trigonal SnAl$_{2}$SrO$_{6}$ [P$\bar{3}$m1] by rev-vdW-DF2 => elastic stiffness constant C$_{33}$ 279.4 GPa, elastic stiffness constant C$_{44}$ 93.07 GPa, ν$_{VRH}$ 0.335
trigonal Pb$_{3}$Pt$_{2}$ [P$\bar{3}$m1] by DFT (PBEsol) => elastic stiffness constant C$_{33}$ 91.46 GPa, elastic stiffness constant C$_{44}$ 23.09 GPa, ν$_{VRH}$ 0.405, v$_{L}$ (polycrystal) 2.719 km/s, v$_{t}$ (polycrystal) 1.086 km/s, θ$_{D}$ from elastic constants 127.4 K
tetragonal ScLaO [P4/nmm], lattice fixed to that of LaAlO by DFT (r2SCAN) => elastic stiffness constant C$_{33}$ 134.3 GPa, elastic stiffness constant C$_{44}$ 12.87 GPa, ν$_{VRH}$ 0.366, v$_{L}$ (polycrystal) 4.776 km/s, v$_{t}$ (polycrystal) 2.195 km/s, θ$_{D}$ from elastic constants 260.6 K
Sb2O2Te [I4/mmm] by DFT (PBEsol) => elastic stiffness constant C$_{33}$ 98.86 GPa, elastic stiffness constant C$_{44}$ 22.20 GPa, ν$_{VRH}$ 0.326, v$_{L}$ (polycrystal) 4.181 km/s, v$_{t}$ (polycrystal) 2.123 km/s, θ$_{D}$ from elastic constants 269.0 K
VNi2Zn3 [P4/mmm] by DFT (PBEsol) => elastic stiffness constant C$_{33}$ 185.6 GPa, elastic stiffness constant C$_{44}$ 127.4 GPa, ν$_{VRH}$ 0.337, v$_{L}$ (polycrystal) 5.456 km/s, v$_{t}$ (polycrystal) 2.706 km/s, θ$_{D}$ from elastic constants 394.6 K
hexagonal Al$_{23}$Cr$_{4}$ [P6$_{3}$/mmc] by DFT (PBEsol) => elastic stiffness constant C$_{33}$ 214.3 GPa, elastic stiffness constant C$_{44}$ 50.60 GPa, ν$_{VRH}$ 0.265, v$_{L}$ (polycrystal) 7.467 km/s, v$_{t}$ (polycrystal) 4.223 km/s, θ$_{D}$ from elastic constants 563.9 K
LiCd2AlTe4 [I-42m] by DFT (r2SCAN) => elastic stiffness constant C$_{33}$ 46.17 GPa, elastic stiffness constant C$_{44}$ 20.99 GPa, ν$_{VRH}$ 0.318, v$_{L}$ (polycrystal) 3.326 km/s, v$_{t}$ (polycrystal) 1.719 km/s, θ$_{D}$ from elastic constants 179.4 K
rhombohedral ZrPbN$_{2}$ [R$\bar{3}$m] by DFT (LDA) => elastic stiffness constant C$_{33}$ 340.2 GPa, elastic stiffness constant C$_{44}$ 91.09 GPa, ν$_{VRH}$ 0.242, v$_{L}$ (polycrystal) 5.772 km/s, v$_{t}$ (polycrystal) 3.368 km/s, θ$_{D}$ from elastic constants 457.7 K